Ba₂BiInS₅ (Cmc2₁) by r2SCAN0 → E_form -1.5 eV/atom
HfAu (P4/nmm) by r2SCAN+rVV10, corrected for spin-orbit coupling → E_form -0.6 eV/atom
Hf3Si2 (P4/mbm) by rVV10 → E_form -0.7 eV/atom
pyrochlore neodymium zirconate by vdW-DF-cx → E_form -3.6 eV/atom [experimental value: formation enthalpy = -967.24 kcal/mol (298 K)]